When K2V2Br5Cl (Amm2) (at the lattice parameters of Rb2V2Br5Cl) is calculated with BLYP+U, the maximum local spin moment is 2.710 μB.

When CuGeSbTe (R3m) (+2.4% shear, axes [0001] and [11-20]) is calculated with HISS, the average DOS within approximately ±0.2 eV of the Fermi level is 0.061 states/eV per atom, the E_strain is 1.310 meV per atom and the shear stress is 0.651 GPa.

We ran r²SCAN+D3(BJ) on HfSnS2Se2 (Cm) (-4.5% axial strain along [001] at fixed cross-section) and found that its mean nearest-neighbor separation is 2.565 Å, its d_min(Sn–first shell) is 2.595 Å and its d_max from Sn to its first coordination shell is 2.647 Å.

When monoclinic barium bismuthate (C2/m) is calculated with HSE12s, the computed E_g is 1.1 eV.

When HgZn4Te5 (R3m) (at 2 GPa) is calculated with HSE06 hybrid DFT (remark: without LO-TO splitting), the highest optical phonon frequency at Γ is 204 cm⁻¹.

When K2LiSb (R3m) is calculated with DFT (PBEsol), the lowest q = 0 optical phonon frequency ν_opt (minus sign if imaginary) is 89.81 cm⁻¹.

When Re3Ga (Fm-3m) (at the lattice parameters of Mn3Ga) is calculated with PET-OMat-S (machine-learned potential), the lowest q = 0 optical phonon frequency ν_opt (minus sign if imaginary) is 181.9 cm⁻¹.

When K3ScCl6 (R-3) (+2.4% axial strain along [0001] at fixed cross-section) is calculated with HSE06 hybrid DFT, the computed E_g is 5.8 eV.

When Li2In (I4/mmm) is calculated with PET-MAD-S 1.6 (machine-learned potential), the atomic volume is 18 Å³ per atom.

When SiGeN2 (Pmn2_1) is calculated with vdW-DF2, the bulk modulus K is 111 GPa.

When Y5SbBi4 (Immm) is calculated with DFT (PBEsol), the atomic volume is 30 Å³ per atom.

We ran MACE-MPA-0 (machine-learned potential) on NbCu5 (Cmmm) and found that its bulk modulus K is 157 GPa.

When Mg3RhAg2 (P4/mmm) is calculated with DFT (PBEsol), the bulk modulus K is 84 GPa.

When CoNi7 (Fm-3m) is calculated with r2SCAN meta-GGA (remark: without LO-TO splitting), the highest optical phonon frequency at Γ is 304 cm⁻¹.

We ran HSE06 hybrid DFT on AlGa (Cm) and found that its ΔH_f is 0.1 eV atom⁻¹.

When FeCuN (P4/nmm) (at 4 GPa) is calculated with DFT (PBEsol) (remark: without LO-TO splitting), the highest optical phonon frequency at Γ is 521 cm⁻¹.